Q: What does r2SCAN with a full core hole give for a random O atom in low-density a-InGaZnO₄ model with ρ = 5.24 g·cm⁻³ (defect-free) (remark: such values missed their lab check; a learned potential made the glass)?
A: The normalized first moment of the O K-edge XAS (528 to 548 eV, 1 eV broadening, aligned to the measured ZnO peak), averaged across the 4 sites with bonds to 1 Ga and 2 Zn is 538.65 eV, the normalized first moment of the O K-edge XAS (528 to 548 eV, 1 eV broadening, aligned to the measured ZnO peak), averaged across the 3 sites with bonds to 2 In and 1 Ga is 538.47 eV, the normalized first moment of the O K-edge XAS (528 to 548 eV, 1 eV broadening, aligned to the measured ZnO peak), averaged across the 7 sites with bonds to 2 In and 2 Zn is 538.44 eV, the normalized first moment of the O K-edge XAS (528 to 548 eV, 1 eV broadening, aligned to the measured ZnO peak), averaged across the 6 sites with bonds to 1 In and 2 Ga is 538.53 eV, the spectral center of mass of the oxygen K-edge XAS within 528–548 eV, after 1 eV broadening and alignment to the measured ZnO peak, mean over the 13 oxygen sites whose bonded neighbors are 1 indium, 1 gallium and 1 zinc is 538.48 eV and the spectral center of mass of the oxygen K-edge XAS within 528–548 eV, after 1 eV broadening and alignment to the measured ZnO peak, mean over the 3 oxygen sites whose bonded neighbors are 1 indium, 1 gallium and 2 zinc is 538.57 eV.

Q: What does RPBE//rev-vdW-DF2 give for CH₃CHCH adsorbed on the Al/Ru termination of RuAl(110) (remark: the same calculation in rev-vdW-DF2 missed its lab check; some starts fell apart, so it may be short-lived)?
A: The formation energy w.r.t. CH₄(g) + H₂(g) is 2.91 eV.

Task: estimate the LAK on r2SCAN geometries result for an O atom (bonded to 4 In; 3.52 Å from the defect) at interstitial H (charge -1; as a hydroxyl; nearest metals In at 2.5 Å, In at 2.6 Å, In at 2.8 Å, In at 2.9 Å and In at 3.0 Å) in amorphous In2O3 (remark: such values missed their lab check; a learned potential made the glass; it may ionize in a larger cell; metals trap two of the electrons, and in HSE06 such forms are almost never as stable as charge +1; includes a lasting rearrangement of the glass).
Answer: ¹⁷O quadrupole coupling C_Q (eQV_zz/h) -2.29 MHz

Q: What does r2SCAN+rVV10//rev-vdW-DF2 give for C2(ads) on (Al,Rh)-terminated RhAl(110) with preadsorbed Al (15.8 nm⁻²) (1.01 nm² cell) (remark: the same calculation in rev-vdW-DF2 missed its lab check on clean surfaces; the surface itself rearranges)?
A: The formation energy w.r.t. CH₄(g) + H₂(g) is 4.71 eV and the E_ads − E_ads(clean surface), positive if weaker is 0.75 eV.

Q: What does RPBE//rev-vdW-DF2 give for Si₃H₈* → SiH₃SiHSiH₃* + H* on Cl-precovered Co/Si-terminated CoSi(100) (8.5 Cl/nm²) (1.17 nm² cell) (remark: the surface itself rearranges; the layer rearranges into a higher form than its reference, and a lower one may exist; the barrier may be too low, as DFT didn't follow the whole path; it binds differently on the clean surface; the clean surface's value is doubtful)?
A: The difference in gas-referenced transition-state energy between the covered and clean surfaces (covered − clean) is 4.68 eV.

Q: What does PBEsol give for a 3-atom Nb cluster on Si(111), with one CH3 on each top Si atom (lowest form found, unreacted with the surface) (remark: the same calculation in r2SCAN+rVV10 missed its lab check; rests on an intact structure that is metastable against reacting with the surface)?
A: The formation energy per metal atom (reference: bulk metal) is 3.95 eV.

Q: What does r2SCAN give for an O atom (bonded to 2 Ga and 1 Zn; 2.87 Å from the defect) at an O vacancy holding one H (charge +1; as H on metal; the missing O was bonded to 2 Ga and 2 Zn; nearest metals Zn at 1.8 Å, Ga at 1.9 Å, Ga at 2.4 Å, Zn at 2.4 Å and Ga at 3.5 Å) in amorphous InGaZnO_x (In/Ga/Zn molar ratio 1/3/6) (remark: such values missed their lab check; a learned potential made the glass)?
A: The ¹⁷O quadrupole coupling C_Q (eQV_zz/h) is 5.78 MHz and the EFG asymmetry parameter η is 0.38.

Q: What does DD-r2SCAN give for the selenium–vacancy complex (SeSi–VSi) in 3C-silicon carbide (in the lowest form on its migration path) (remark: not checked against measurements)?
A: The relaxation volume at charge +1, Fermi level at the top of the valence band is -5.4 Å³ and the relaxation volume for q = +1, EF at the CBM is -5.7 Å³.

Task: estimate the r2SCAN+rVV10 result for perovskite SrZrO₃:Y,Ta (1 Y_Zr + 1 Ta_Zr per 8 f.u.) (lowest arrangement found, stress-free, space group P-1) (remark: not checked against measurements).
Answer: O contribution to the valence band maximum 0.86, Y contribution to the valence band maximum 0.10, Zr weight at the conduction band minimum (CBM) 0.49, Ta weight at the conduction band minimum (CBM) 0.39, O weight at the conduction band minimum (CBM) 0.07 and Sr weight at the conduction band minimum (CBM) 0.05

Task: estimate the r2SCAN result for a Ga atom (bonded to 4 O; 3.62 Å from the defect) at interstitial H (charge -1; as H on metal; nearest metals Ga at 1.6 Å, Ga at 2.7 Å, Ga at 3.2 Å, Ga at 3.2 Å and Zn at 3.4 Å) in non-crystalline Ga-Zn oxide of metal composition Ga:Zn = 5:1 (remark: such values missed their lab check; a learned potential made the glass; usually not the lowest form at this charge; includes a lasting rearrangement of the glass).
Answer: ⁷¹Ga NMR quadrupolar coupling parameter C_Q 19.0 MHz and EFG asymmetry parameter η 0.41

Q: What does rev-vdW-DF2 on r2SCAN+rVV10 geometries give for one N2 molecule in GeS₂ with an amorphous structure (at one cell's bottleneck, centred 2.5 Å from the nearest atom of the undisturbed glass, closest contact N to S 2.93 Å) (remark: not checked against measurements; a learned potential made the glass)?
A: The bottleneck energy of the easiest permeation path through the glass, relative to the permeant in vacuum is 0.49 eV and the percolation barrier for diffusion through the glass, measured from the deepest site is 0.78 eV.

Task: estimate the PBEsol ΔSCF on r2SCAN+rVV10 geometries result for a C atom (bonded to H, 2 C and Y; one of 12 alike) of intact adsorbed Y(MeCp)3 on α-cristobalite SiO2(101) with 4.9 single silanols per nm² (coverage 0.61 per nm²) (remark: not checked against measurements).
Answer: core-level C 1s binding-energy shift (relative to C bonded to H, 2 C and Y in gaseous Y(MeCp)3, a mean over 12 such atoms) -0.45 eV

Q: What does PBE0-D3(BJ)/SMD//B3LYP-D4 give for the aqueous cleavage of the Si-O bond of Si(OH)3-OSi(OH)3 (a cluster model of SiO2) by H3PO4 (1 further explicit water, etchant at 1 mol/L, associative path) (remark: this method missed its lab check; the change with temperature is unreliable)?
A: The base-10 logarithm of the per-bond Eyring rate in s⁻¹ at 80 °C and an etchant concentration of 1 mol L⁻¹ is 0.9 and the base-10 logarithm of the per-bond Eyring rate in s⁻¹ at 160 °C and an etchant concentration of 1 mol L⁻¹ is 1.2.

Task: estimate the DD-PBE0 on HSE06 geometries result for an osmium dopant on an aluminum site (OsAl) in sapphire (alumina) (charge 0, spin 1/2, about C3 symmetry).
Answer: total spin population on the Al atoms 0.01 electrons, total spin population on the O atoms 0.19 electrons and total spin population on the Os atoms 0.80 electrons

Q: What does PBEsol ΔSCF on r2SCAN+rVV10 geometries give for a C atom (bonded to H, 2 C and Co; one of 5 alike) of intact adsorbed CoCp(CO)2 on Ir(111), with a quarter layer of O in fcc hollows (2×2) (coverage 0.98 per nm²) (remark: not checked against measurements; at best metastable, as a reacted form is lower; a bond of the surface opens)?
A: The core-level C 1s binding-energy shift (relative to C bonded to H, 2 C and Co in gaseous CoCp(CO)2, after adding the adsorbate-free surface's work function) is -1.18 eV.

Task: estimate the r2SCAN+rVV10//rev-vdW-DF2 result for the elementary step Rh(hfac)* → Rh(CF₃C(O)CC(CF₃)O)* + H* on the Rh(100) surface (hfac: hexafluoroacetylacetonate) (remark: the same calculation in rev-vdW-DF2 missed its lab check; a bond is so stretched that an adsorbate may be little more than its pieces; the barrier may be far too high, as the path may not begin at the reactant's lowest pose).
Answer: activation barrier relative to the adsorbed reactant 0.86 eV